Simulation summary

At the SevenNet-0 (machine-learned potential) level, BaAg2S2 (space group I4/mmm) shows a ΔHf of -0.9 eV/atom.

According to rev-vdW-DF2, Ba4BiTeSBr (space group I-4m2) has a ΔHf of -1.8 eV/atom.

According to LDA, ordered In0.4Ga0.4Al0.2N (space group Imm2) (remark: doubtful: it includes the strain energy of another functional's geometry) has a ΔHf of -0.7 eV/atom.

According to PBEsol, AlZn3 (space group R-3m) has a ΔHf of 0.0 eV/atom.

At the PET-OMat-S (machine-learned potential) level, Mg2Cu3In (space group Cmmm) shows a ΔHf of -0.1 eV/atom.

At the TM level, AuCu2VSe4 (space group P-42m) shows a ΔHf of -0.3 eV/atom.

According to r²SCAN, Si3Ge3N8 (space group R-3m) has a ΔHf of -0.5 eV/atom.

According to HSE06, BaRh2Cu3 (space group P6/mmm) has a ΔHf of 0.0 eV/atom.

At the PBEsol level, ordered KLiSe0.5Te0.5 (space group P4mm) shows a ΔHf of -1.1 eV/atom.

At the PET-MAD-S 1.6 (machine-learned potential) level, TaW2MoAs4 (space group Pmm2) shows a ΔHf of -0.1 eV/atom.

According to r²SCAN, TaNbAsSb (space group Pmm2) has a ΔHf of -0.4 eV/atom.

According to LDA, AgCuN2 (space group C2/m) (remark: doubtful: it includes the strain energy of another functional's geometry) has a ΔHf of 0.9 eV/atom.

According to AM05, Ca3PbSe4 (space group Pmmm) has a ΔHf of -1.6 eV/atom.

According to r²SCAN+rVV10, ordered Cd0.5Zn0.5Te (space group Pmm2) has a ΔHf of -0.5 eV/atom.

At the PBEsol level, HfMnAu4 (space group C2/m) shows a ΔHf of -0.3 eV/atom.

At the r²SCAN level, DyMn2GeSi (space group I4mm) (remark: doubtful: it includes the strain energy of another functional's geometry) shows a ΔHf of -0.5 eV/atom.